First-principles data

## aqueous conversion of [ZnCl(H2O)5]⁺ (octahedral, singlet) to [ZnCl(H2O)3]⁺ (tetrahedral, singlet), balanced by liquid water
r2SCAN-D4/SMD//B3LYP-D4 with no outer waters results
remark: not checked against measurements
Gibbs energy change under standard-state conditions at 25 °C: 11.5 kJ mol⁻¹

## aqueous conversion of [Fe(CN)4(H2O)2]²⁻ (octahedral, singlet, ligand bound by 4 C) to [Fe(CN)4]²⁻ (tetrahedral, quintet, ligand bound by 4 C), balanced by liquid water; ligand, in any protonation state: cyanide
ωB97M-V/SMD//B3LYP-D4 with 12 explicit outer waters and a learned potential's vibrations results
remark: not checked against measurements; unsure by about 10 kJ/mol; a species may have a lower form
Gibbs energy change under standard-state conditions at 25 °C: 65.0 kJ mol⁻¹